First-principles data

Formula & Symmetry & Case & Theory & Remark & Energy of formation [eV] \\
\hline
NbW4MoC6 & P-6m2 & neutral W vacancy defect (site 2 of 2), 48-atom cell, from the pure elements & r2SCAN & - & 6.0 \\
BaCa3Pd & Pm-3m & neutral B interstitial defect, 40-atom cell, from the pure elements & HSE06 & doubtful: it includes the strain energy of another functional's geometry & 1.8 \\
NbCo2Te3 & P2_1/m & neutral Te vacancy defect (next to 3 Co and 2 Nb), 24-atom cell, from the pure elements & MACE-MPA-0 (machine-learned potential) & doubtful: it includes the strain energy of another functional's geometry & 2.6 \\
YbPt2B & P6_222 & neutral Yb vacancy defect, 36-atom cell, from the pure elements & rev-vdW-DF2 & doubtful: it includes the strain energy of another functional's geometry & 4.7 \\
Ge8S3Se4Te & Pm & neutral Ge vacancy defect (site 4 of 8), 32-atom cell, from the pure elements & LDA & doubtful: it includes the strain energy of another functional's geometry & 1.1 \\
NiAg4Al5 & Pm & neutral Al vacancy defect (site 4 of 5), 40-atom cell, from the pure elements & HSE06 & doubtful: it includes the strain energy of another functional's geometry & 0.6 \\
Y3CuO & Cmcm & neutral Cu vacancy, 30-atom cell, from the pure elements & BEEF-vdW & doubtful: it includes the strain energy of another functional's geometry & 1.3 \\
HfPt4Se9Te & P3m1 & neutral Pt vacancy defect (site 4 of 4), 45-atom cell, from the pure elements & rVV10 & - & 3.0 \\
Mg4NiCu2 & R-3m & neutral Mg-on-Ni antisite, 28-atom cell, from the pure elements & AM05 & doubtful: it includes the strain energy of another functional's geometry & 0.6 \\
NbMoSe4 & - & neutral Nb vacancy defect in a sheet, 36-atom cell, from the pure elements & optB86b-vdW & doubtful: it includes the strain energy of another functional's geometry & 5.1 \\
CaIn2TiO6 & R3 & neutral Ca interstitial, 40-atom cell, from the pure elements & r2SCAN+D3(BJ) & - & 0.7 \\
Pb5Sn3SeTe7 & Cm & neutral Sn vacancy defect (site 1 of 3), 48-atom cell, from the pure elements & HSE06 & doubtful: it includes the strain energy of another functional's geometry & 1.3 \\
LaRhGa & P4/nmm & neutral Rh-on-La antisite defect, 24-atom cell, from the pure elements & PET-OMAD-S (machine-learned potential) & - & 2.1 \\
HfTiMoNi & P4mm & neutral Hf vacancy defect, 32-atom cell, from the pure elements & PET-OMat-S (machine-learned potential) & - & 3.6 \\
YSc5AlN7 & Cm & neutral Sc vacancy defect (site 4 of 5), 42-atom cell, from the pure elements & MACE-MPA-0 (machine-learned potential) & - & 7.5 \\
GaAl6P3As4 & Imm2 & neutral Ga-on-As antisite (site 4 of 4), 28-atom cell, from the pure elements & LDA & doubtful: it includes the strain energy of another functional's geometry & 2.9 \\
Ta2Nb4C3 & Cm & neutral Ta vacancy defect (site 2 of 2), 27-atom cell, from the pure elements & HSE06 & doubtful: it includes the strain energy of another functional's geometry & 5.7 \\
H4MnO2Br2 & C2/m & neutral Br vacancy, 36-atom cell, from the pure elements & r2SCAN & not the ground state; doubtful: it includes the strain energy of another functional's geometry & 4.2 \\
Pd2Cu3 & C2/m & neutral O interstitial defect, 30-atom cell, Cu-rich & WC & doubtful: it includes the strain energy of another functional's geometry & 0.1 \\
KSrRhH6 & F-43m & neutral H interstitial, 36-atom cell, from the pure elements & r2SCAN & - & 1.5 \\
Pd2Ag7 & P-62m & neutral Ag vacancy defect (13-fold site), 27-atom cell, Ag-rich & PBEsol & - & 1.4 \\
Zr2Cu2GeSiAs2 & P-4m2 & neutral Zr vacancy defect, 32-atom cell, from the pure elements & SOGGA11 & doubtful: it includes the strain energy of another functional's geometry & 4.4 \\
NaHgSe & C2/m & neutral Xe interstitial, 24-atom cell, from the pure elements & r2SCAN+D3(BJ) & doubtful: it includes the strain energy of another functional's geometry & 1.2 \\
Mg3In2SnO8 & Cm & neutral Li interstitial defect, 28-atom cell, from the pure elements & AM05 & doubtful: it includes the strain energy of another functional's geometry & -0.2 \\
Nb5S2 & P-1 & neutral C interstitial, 28-atom cell, S-rich & WC & doubtful: it includes the strain energy of another functional's geometry & -0.8 \\
BaAuIn2Si & I4mm & neutral Ba vacancy, 25-atom cell, from the pure elements & PET-OMat-S (machine-learned potential) & - & 2.8 \\
Sc3GeN2 & P6_3/mmc & neutral Sc vacancy defect (6-fold site), 36-atom cell, from the pure elements & LDA & doubtful: it includes the strain energy of another functional's geometry & 5.3 \\
Ba4CaInAl5 & P-6m2 & neutral Ba vacancy defect (14-fold site), 44-atom cell, from the pure elements & PBEsol+D3(BJ) & doubtful: it includes the strain energy of another functional's geometry & 2.4 \\
Ca2CoWO6 & P2_1/c & neutral O vacancy defect (site 1 of 3), 40-atom cell, from the pure elements & HSE06 & doubtful: it includes the strain energy of another functional's geometry & 6.0 \\
Hf6VC7 & C2/m & neutral C vacancy defect (site 2 of 4), 42-atom cell, from the pure elements & PBEsol & - & 1.1 \\
InAl5As3Sb3 & P3m1 & neutral Al-on-Sb antisite defect (site 3 of 3), 36-atom cell, from the pure elements & vdW-DF-cx & doubtful: it includes the strain energy of another functional's geometry & 2.3 \\
LiTl2SbCl6 & C2/m & neutral Tl vacancy defect, 30-atom cell, from the pure elements & r2SCAN+rVV10 & doubtful: it includes the strain energy of another functional's geometry & 2.5 \\